Computed values

Crystal, Symmetry, Case, Theory, Remark, Result, measured
(010)-oriented orthorhombic CsTbCdTe3 surface, Cmcm, -, "HSE06, as a correction to r²SCAN+rVV10", 4f levels left out, "E_vac − E_VBM (HSE06) 3.05 eV; EA (HSE06, most stable surface) 1.02 eV", -
(01-12)-oriented trigonal barium zinc oxide surface, P3121, -, r2SCAN, about 1.0 eV less on a face of like energy, ionization potential (semilocal DFT) 5.07 eV; EA (semi-local DFT) 2.22 eV, -
monoclinic CuAsO4, C2/c, -, PBEsol, -, B_0 29 GPa, -
(100)-oriented cubic GeSi7 surface, P-43m, -, RPBE, "on (100), nearest to Si", "activation barrier E_a for dissociating gaseous H2 on the surface, calculated with the RPBE functional 0.238 eV; RPBE energy of the H2 dissociation transition state relative to the gas-phase molecule and clean surface 0.24 eV", -
trigonal FeSnSbO6, P-31c, -, HSE06, -, enthalpy of formation -1.48 eV per atom, -
tetragonal MnPd4, I4/m, -, r2SCAN, -, rigidity modulus 53 GPa; elastic modulus (E) 144 GPa, -
cubic V2CrRe, Fm-3m, -, r2SCAN, -, largest atomic magnetic moment 1.77 Bohr magnetons; saturation magnetisation μ_0M_s 0.12 T; absolute value of the spin polarization at E_F 44 %; energy advantage of parallel spin alignment over the best alternative arrangement -19 meV per magnetic atom, -
MnGa2, P-1, (110) surface, r2SCAN, -, E_surf 0.96 J/m^2, -
(11-20)-oriented rhombohedral Ba12CaAu7 surface, R-3, -, r2SCAN, -, E_surf 0.38 J/m^2, -
Ti3MoRe2, Cmmm, -, r2SCAN, -, volume per atom 15.2 Å^3/atom, -
Hg3Te2Se, Cc, -, r2SCAN, -, volume per atom 33.4 Å^3/atom, -
ScFeB4, Pbam, -, r2SCAN, -, density 4.66 g/cm^3; ΔE vs. competing phases -21 meV/atom; cohesion energy 6.21 eV per atom; D(E_F) 0.25 per eV per atom, -
(102)-oriented tetragonal MnCoGe4 surface, I4/m, -, r2SCAN, -, E_surf 0.80 J/m^2, -
orthorhombic W3CoB3, Cmcm, -, r2SCAN, -, density 14.94 g/cm^3; ΔE vs. competing phases -12 meV/atom; cohesion energy 7.17 eV per atom; D(E_F) 0.38 per eV per atom, -
gamma-TeO2, P212121, -, "r²SCAN (on a learned potential's structures, which DFT didn't relax again where its forces were small, with any size correction from that potential's own relaxations)", -, "E_m (Cu_i, lowest-barrier path) 0.642 eV", -
ZrIrSi, Pnma, (201) surface, r2SCAN, -, E_surf 2.37 J/m^2, -
rhombohedral LiBe4P3, R-3m, -, r2SCAN, -, lowest formation energy of an A_B + B_A antisite defect pair 0.39 eV, -
orthorhombic Ru63Cu, Fmm2, -, PBEsol, -, B_0 345 GPa, -
ilmenite-type magnesium metastannate, -, "face: (0 0 1), atoms: as cut", a search for surface states (r²SCAN), -, theoretical total extent of surface states into the band gap 1.38 eV; theoretical intrusion of filled surface bands into the bulk gap 0.13 eV; theoretical extent of unoccupied surface states into the band gap 1.25 eV, -
triclinic Hf2MoO6, P-1, -, r²SCAN+rVV10, -, density 9.17 g/cm^3; ΔE vs. competing phases 115 meV/atom; cohesion energy 7.23 eV per atom, -
monoclinic Sc8SbSi7O28, Cm, -, PBEsol, -, density 3.64 g/cm^3; ΔE vs. competing phases 57 meV/atom, -
(311)-oriented rock salt lead(II) selenide surface, -, -, r2SCAN, -, E_surf 0.33 J/m^2, -
defect chalcopyrite manganese gallium sulfide, -, -, r2SCAN, -, net magnetization 0.00 μB/atom, -
(213)-oriented tetragonal Nb2Mo surface, I4/mmm, -, r2SCAN, -, E_surf 2.82 J/m^2, -
monoclinic AuO, C2/m, H_i, "the study of a defect (r²SCAN+rVV10, against HSE06's band edges)", -, ΔH_f of the defect at E_F = E_VBM + E_g/2 in its most favorable growth limit 1.60 eV, -
alpha-ruthenium tetraphosphide, -, -, HSE06, -, theoretical minimum vertical gap between the valence and conduction bands 1.60 eV; theoretical fundamental gap including spin–orbit effects 1.48 eV, "band gap = 0.38 eV (r, CdP4 type, powder, 300 to 500 K, thermal gap, twice the resistivity activation energy, resistivity vs temperature)"
orthorhombic SrCa3Si4, Pmm2, -, r2SCAN, -, B_0 53 GPa, -
rhombohedral Y5Ti3N8, R-3m, -, r2SCAN, -, B_0 204 GPa, -
cubic CuPd5Te8, F-43m, -, r2SCAN, -, net magnetization 0.00 μB/atom, -
double perovskite Sr2NiUO6, -, -, r²SCAN+U, -, volumetric swelling on lithium uptake 20.9 %; average Li insertion potential vs. Li metal 1.19 V; ΔE vs. competing phases (Li-filled host) 149 meV/atom; lithium uptake in atoms per formula unit 2; average binding energy of interstitial Li 1.19 eV, -
orthorhombic Sc5Hf5Ge6, Amm2, -, r²SCAN+rVV10, -, volume per atom 19.0 Å^3/atom, -
kesterite-type copper magnesium tin selenide, -, -, HSE06, -, net magnetization 0.00 μB/atom, -